DFT results

Within vdW-DF-cx, the (110) surface of Ru2PtCuAl2 in P4/mmm (8.5 Å film) is found to have a D(E) averaged from about 0.2 eV below to about 0.2 eV above EF of 0.953 states/eV per atom.

A (11-20)-oriented surface of B₅SbAs₄ in R3m (5.2-Å-thick slab) was studied in DFT (r2SCAN), where its surface energy σ equals 1.44 J m-2.

Within hybrid DFT (HSE06), a Nb dopant on a Ti site (next to 3 C and 1 N) in Ti₈C₃N₂ in C2/m (1 out of 16) (remark: doubtful: it includes the strain energy of another functional's geometry) is found to have an energy of substitution of 0.44 eV.

A (001)-oriented surface of Cr-Ir compound CrIr₂ in Cmcm (10.6-Å-thick slab) was studied in SCAN+rVV10 (remark: doubtful: it includes the strain energy of another functional's geometry), where its surface energy σ equals 3.24 J m-2.

Bi substituting for Ir in IrAl3 in P63/mmc (25% Bi) was studied in DFT (r2SCAN), where its D(E) averaged from about 0.4 eV below to about 0.4 eV above EF equals 0.229 states/eV per atom.

Within DFT (r2SCAN), ZrMnIrSi in F-43m is found to have a calculated Eg of 1.04 eV.

Within optB88-vdW, a Bi dopant on a Ti site (site 2 of 2) in HfTi₂SiO₈ in Cmm2 (1 out of 4) (remark: doubtful: it includes the strain energy of another functional's geometry) is found to have an energy of substitution of 7.65 eV.

Within vdW-DF3-opt1, a (010)-oriented surface of Ti-Mo compound Ti₃Mo₅ in C2/m (11.2-Å-thick slab) (remark: doubtful: it includes the strain energy of another functional's geometry) is found to have a surface energy σ of 2.62 J m-2.

Neutral interstitial Mg in Mg-In-Bi compound MgInBi in F-43m (24-atom supercell) was studied in DFT (PBEsol) (remark: doubtful), where its total spin moment ms of the cell equals 0.265 Bohr magnetons and its maximum local spin moment equals 0.009 Bohr magnetons.

A Si dopant on a Ge site in CdZnGeO₄ in I2₁2₁2₁ (1 out of 4) was studied in DFT (r2SCAN), where its energy of substitution equals -3.54 eV.

copper tungsten oxide (Cu₂W₂O₇) in P-1 was studied in DFT (r2SCAN), where its ρ_calc equals 7.505 g/cm^3, its average distance from each atom to its closest neighbor equals 1.824 Å, its cell parameter a equals 6.018 Å, its unit-cell parameter b equals 7.199 Å, its c-axis lattice parameter equals 7.200 Å and its mean nearest-neighbour (NN) distance of tungsten for a coordination number of 4 equals 1.849 Å.

Within hybrid DFT (HSE06), a S dopant on an O site in double perovskite Ba₂NiOsO₆ (1 out of 24) (remark: doubtful: it includes the strain energy of another functional's geometry) is found to have an energy of substitution of 2.17 eV.

the Ti-Ta-Ni compound Ti₂TaNi in P4/mmm was studied in mBEEF, where its D(E) averaged from about 0.4 eV below to about 0.4 eV above EF equals 0.942 states/eV per atom.

Within hybrid DFT (HSE06), Sc substituting for Ti in Sr2HfTiO6 in C2/m (1 in 4) is found to have a calculated electronic gap between occupied and empty levels of 0.000 eV.

A (0001)-oriented film of manganese gallium silicide (Mn₂Ga₂Si) (about 10 Å thick, orientation given in the ordered crystal's axes, with aluminum in place of the outermost gallium) was studied in DFT-LDA, where its D(E) averaged from about 0.2 eV below to about 0.2 eV above EF equals 0.593 states/eV per atom, its spin polarisation of the electronic states near the Fermi level equals 21.26 % and its maximum local spin moment equals 3.088 Bohr magnetons.

Within DFT-LDA, Ge7Si3 in Cm is found to have a calculated largest energy gap near the Fermi level of 0.352 eV and a calculated electronic gap between occupied and empty levels of 0.352 eV.

A (010)-oriented surface of Pd-Ag compound Pd₃Ag₄ in Immm (9.9-Å-thick slab) was studied in DFT (PBEsol), where its calculated Eg equals 0.00 eV.

A neutral Hf vacancy (next to 6 N) in HfNbCN in P3m1 (32-atom cell) was studied in WC, where its D(E) averaged from about 0.4 eV below to about 0.4 eV above EF equals 0.323 states/eV per atom.

As substituting for N (site 2 of 2) in Hf8Al2C3N3 in P-3m1 (1 in 9) was studied in DFT (r2SCAN) (remark: doubtful), where its energy of substitution equals 4.22 eV.

Within DFT (PBEsol), a (10-10)-oriented surface of barium copper phosphide (Ba₂Cu₆P₃) in P-62m (20.0-Å-thick slab) (remark: doubtful: the cells may differ in a second way, such as a distortion that only some of them made, so their differences needn't come from the stated change) is found to have a surface energy σ of 0.52 J m-2.

Within optB86b-vdW, LaTa₂Si₂C in P4/mmm is found to have a D(E) averaged from about 0.4 eV below to about 0.4 eV above EF of 0.533 states/eV per atom.

A (11-20)-oriented surface of Y-Au-Zn compound Y₃AuZn₂ in P-3m1 (10.0-Å-thick slab) was studied in hybrid DFT (HSE06) (remark: doubtful: it includes the strain energy of another functional's geometry), where its surface energy σ equals 1.09 J m-2.

Within DFT (r2SCAN), CaAg₂TeSe₄ in Imma is found to have a V/N of 23.9 Å3/atom.

Within PBEsol+DMFT, platinum nickel silicide (Pt₉NiSi₅) in I-4m2 is found to have a largest paramagnetic-state d-shell local moment at long times of 0.068 Bohr magnetons and a largest equal-time local magnetic moment of any d shell of 0.970 Bohr magnetons.